Computed values

When Ti3VSe6 (titanium vanadium selenide) in R-3 is calculated with DFT-r2SCAN, the bulk over shear modulus is 1.27, the longitudinal sound speed is 4.66 km/s, the transverse sound speed is 2.89 km/s, the mean sound speed is 3.19 km/s, the Debye temperature is 346 K and the minimum lattice thermal conductivity is 0.77 W/(m K). We ran DFT-r2SCAN on Pt12Zn3Ge (platinum zinc germanide) in P4/mmm (remark: metallic, and in good metals electrons carry most of the heat) and found that its bulk over shear modulus is 3.23, its longitudinal sound speed is 4.26 km/s, its transverse sound speed is 2.00 km/s, its mean sound speed is 2.25 km/s, its Debye temperature is 272 K and its minimum lattice thermal conductivity is 0.76 W/(m K). When CoAl2Cr3S8 in R3m is calculated with DFT-r2SCAN, the bulk over shear modulus is 2.08, the longitudinal sound speed is 6.66 km/s, the transverse sound speed is 3.61 km/s, the mean sound speed is 4.02 km/s, the Debye temperature is 461 K and the minimum lattice thermal conductivity is 1.1 W/(m K). We ran r2SCAN+rVV10 on Sc2GeSe4 in Fd-3m and found that its bulk over shear modulus is 6.73, its longitudinal sound speed is 3.90 km/s, its transverse sound speed is 1.37 km/s, its mean sound speed is 1.56 km/s, its Debye temperature is 158 K and its minimum lattice thermal conductivity is 0.43 W/(m K). When Bi2Cu2ScO4Te2 in I4/mmm is calculated with r2SCAN+rVV10 (remark: metallic, and in good metals electrons carry most of the heat), the bulk over shear modulus is 1.94, the longitudinal sound speed is 4.03 km/s, the transverse sound speed is 2.23 km/s, the mean sound speed is 2.48 km/s, the Debye temperature is 285 K and the minimum lattice thermal conductivity is 0.70 W/(m K). When the W-Mo compound WMo6 in I4/mmm is calculated with DFT-r2SCAN (remark: metallic, and in good metals electrons carry most of the heat), the bulk over shear modulus is 2.13, the longitudinal sound speed is 6.29 km/s, the transverse sound speed is 3.38 km/s, the mean sound speed is 3.78 km/s, the Debye temperature is 449 K and the minimum lattice thermal conductivity is 1.2 W/(m K). When the Y-Ni-Rh compound Y2NiRh3 in R-3m is calculated with DFT-r2SCAN (remark: metallic, and in good metals electrons carry most of the heat), the bulk over shear modulus is 2.74, the longitudinal sound speed is 5.12 km/s, the transverse sound speed is 2.54 km/s, the mean sound speed is 2.85 km/s, the Debye temperature is 330 K and the minimum lattice thermal conductivity is 0.86 W/(m K). We ran DFT-r2SCAN on the Sr-Ca-Rh compound Sr3CaRh in C2/m (remark: metallic, and in good metals electrons carry most of the heat) and found that its bulk over shear modulus is 1.64, its longitudinal sound speed is 3.30 km/s, its transverse sound speed is 1.91 km/s, its mean sound speed is 2.12 km/s, its Debye temperature is 184 K and its minimum lattice thermal conductivity is 0.34 W/(m K).